Calculated properties

Compound	Symmetry	Theory	Net moment [μB/atom]
TlPbMn2SeBr5	P21/m	r2SCAN+U+rVV10	0.00
Cu4Au7Ge	P4/mmm	r2SCAN	0.00
Rb4 Sb14 Zn9	P23, no. 195	HSE06	0.00
Sc6Si10O29	C2	r2SCAN	0.00
LiAuGe2Cl6	R-3	r2SCAN	0.00
As1 Fe1 P1	Pmn2$_{1}$, no. 31	r2SCAN	0.00
NaTaO2	P63/mmc	HSE06	0.00
Al1 Ge2 K3 Li2 S8	P1, no. 1	r2SCAN	0.00